DFT results

NH<sub>2</sub>NH/Ru(10-15) precovered with p-cymene at a density of 0.6 nm⁻², 1.69 nm² cell, cymene: p-cymene; RPBE//rev-vdW-DF2 (remark: the same calculation in rev-vdW-DF2 missed its lab check on clean surfaces; the search may have missed a lower arrangement of the layer); E<sub>f</sub> (vs. NH<sub>3</sub>(g), H<sub>2</sub>(g)): 1.43 eV
substitutional lanthanum (La_Si) near the interface in an amorphous La<sub>2</sub>O<sub>3</sub>-on-SiO<sub>2</sub> stack, both layers amorphous, 6.1 Å into the amorphous SiO2 from interface 1, at a site bonded to 4 O, Fermi level at the VBM of amorphous La2O3, against double hcp La and Si; HISS (remark: one site in one model; a hybrid's energy for a metal is a doubtful reference; not checked against measurements); formation energy of the defect with charge q = -1: 3.10 eV
CCF<sub>3</sub>(ads) on O-precovered Ir(111) with an O areal density of 5.8 × 10^14 cm⁻², 1.03 nm² cell; r2SCAN+rVV10//rev-vdW-DF2 (remark: the same calculation in rev-vdW-DF2 missed its lab check on clean surfaces); formation energy referenced to gas-phase CH<sub>4</sub>, HF and H<sub>2</sub>: 3.28 eV; shift in adsorption energy vs. the clean surface (positive if weaker): 0.49 eV
an O vacancy in amorphous In-Al-Zn oxide (In:Al:Zn = 3:1:2), mean over 3 sites with 1 In + 1 Al + 2 Zn around the O site, Fermi level at the conduction band minimum, against ½O2; HSE06 (remark: a learned potential made the glass; not checked against measurements; some of its traps are shallow in r2SCAN, and may ionise in a larger cell); formation energy at charge 0: 4.20 eV
SiI adsorbed on Si/Ti-terminated C54-TiSi2(131) (axes a < b < c); r2SCAN+rVV10//rev-vdW-DF2 (remark: the same calculation in rev-vdW-DF2 missed its lab check; some starts fell apart, so it may be short-lived); formation energy referenced to gas-phase SiH<sub>4</sub>, HI and H<sub>2</sub>: -2.43 eV
adsorbed SiHI<sub>2</sub> on a CoSi(100) surface terminated by cobalt and silicon and already carrying 2.6 acetylacetonate ligands per square nanometer, 1.56 nm² cell, acac: acetylacetonate; optB88-vdW//rev-vdW-DF2 (remark: the same calculation in rev-vdW-DF2 missed its lab check on clean surfaces); formation energy referenced to gas-phase HI, SiH<sub>4</sub> and H<sub>2</sub>: -2.70 eV
NH<sub>2</sub> on N-precovered (6.2 N/nm²) Ru/Si-terminated CsCl-type RuSi(110), 0.97 nm² cell; optB88-vdW//rev-vdW-DF2 (remark: the same calculation in rev-vdW-DF2 missed its lab check on clean surfaces; the surface itself rearranges; an adsorbed state may be short-lived); E<sub>f</sub> (vs. NH<sub>3</sub>(g), H<sub>2</sub>(g)): -0.73 eV; shift in adsorption energy vs. the clean surface (positive if weaker): -0.37 eV
AlH<sub>2</sub> at Al-terminated ZrAl<sub>3</sub>(110) (D0₂₃ phase); rev-vdW-DF2 (remark: this method missed its lab check); energy of formation from Al(s) and H<sub>2</sub>(g): -0.35 eV